Calculated properties

r²SCAN gives Cu3 Ni7 (#12) an E_form of 0.06 eV per atom.
r2SCAN+rVV10 predicts that LaScGa (P4/nmm) has an E_form of -0.54 eV per atom.